DFT results

Ti2SnS3Se3 (P3m1) by r2SCAN+D3(BJ) → calculated band gap E_g 0.0 eV
Mo3HfSSe5Te2 (Pm) by HISS → calculated band gap E_g 0.0 eV